First-principles data

With MACE-MPA-0 (machine-learned potential), we obtain for Cu<sub>2</sub>MnS<sub>4</sub>Ti in I-42m, No. 121 (remark: not the ground state) a G<sub>VRH</sub> of 17.70 GPa, a Hill-averaged Young's modulus of 48.91 GPa, a C<sub>11</sub> of 82.63 GPa, a C<sub>12</sub> of 63.28 GPa, a C<sub>13</sub> of 60.87 GPa and a C<sub>33</sub> of 83.31 GPa. With PET-OMat-S (machine-learned potential), we obtain for NbScSn<sub>4</sub> in I422, No. 97 a G<sub>VRH</sub> of 31.68 GPa, a Hill-averaged Young's modulus of 81.10 GPa, a C<sub>11</sub> of 101.1 GPa, a C<sub>12</sub> of 65.20 GPa, a C<sub>13</sub> of 25.39 GPa and a C<sub>33</sub> of 120.6 GPa. With PET-OMAD-S (machine-learned potential), we obtain for Sc4InAlN6 in Cm a G<sub>VRH</sub> of 131.5 GPa, a Hill-averaged Young's modulus of 324.6 GPa, a polycrystalline Poisson's ratio ν (Hill average) of 0.235, a longitudinal wave speed c<sub>L</sub> in a polycrystal of 8.592 km/s, a shear sound speed (polycrystalline) of 5.059 km/s and a Debye temperature (elastic) of 752.2 K. Calculations on CoCuSe<sub>2</sub> in P3m1, No. 156 with PET-OMat-S (machine-learned potential) (remark: not the ground state) yield a G<sub>VRH</sub> of 10.01 GPa, a Hill-averaged Young's modulus of 28.37 GPa, a C<sub>11</sub> of 72.19 GPa, a C<sub>12</sub> of 56.23 GPa, a C<sub>13</sub> of 42.03 GPa and a C<sub>33</sub> of 90.79 GPa. Calculations on ordered Zn<sub>2</sub>Ge<sub>0.5</sub>Si<sub>0.5</sub>O<sub>4</sub> in I-4, No. 82 with rigid-ion Morse (force field) yield a G<sub>VRH</sub> of 41.31 GPa, a Hill-averaged Young's modulus of 112.6 GPa, a C<sub>11</sub> of 158.1 GPa, a C<sub>12</sub> of 109.5 GPa, a C<sub>13</sub> of 132.6 GPa and a C<sub>33</sub> of 196.3 GPa. Calculations on ordered Ga<sub>0.75</sub>In<sub>0.25</sub>Bi in Cm, No. 8 with MACE-MPA-0 (machine-learned potential) yield a G<sub>VRH</sub> of 14.28 GPa and a Hill-averaged Young's modulus of 38.08 GPa. Calculations on ordered Hf<sub>0.5</sub>Zr<sub>0.5</sub>MoN<sub>2</sub> in Cm, No. 8 with PET-OMat-S (machine-learned potential) yield a G<sub>VRH</sub> of 149.8 GPa, a Hill-averaged Young's modulus of 381.4 GPa, a highest Gamma-point phonon wavenumber of the calculated cell of 640.4 cm^-1 and an energy per atom referenced to the Pmm2-ordered phase with 46% unlike pairs of -143.7 meV/atom. Calculations on ordered CuIn<sub>0.5</sub>Al<sub>0.5</sub>O<sub>2</sub> in P-3m1, No. 164 with GGA-PBEsol yield a G<sub>VRH</sub> of 47.97 GPa, a Hill-averaged Young's modulus of 130.2 GPa, a C<sub>11</sub> of 199.3 GPa, a C<sub>12</sub> of 85.74 GPa and a C<sub>44</sub> of 24.11 GPa.